- Pt₇Au intermetallic (Fm-3m): EAM (force field) Voigt–Reuss–Hill shear modulus 52.41 GPa, polycrystalline Young's modulus (Hill) 147.6 GPa, C11 316.9 GPa, C12 242.0 GPa, C44 65.68 GPa, Voigt-Reuss-Hill Poisson ratio ν_VRH 0.408